DFT results

* K2FeGeTe4 [I-42m], +1% uniaxial strain along [001]: WC maximum spin magnetic moment on a single atom 3.150 μB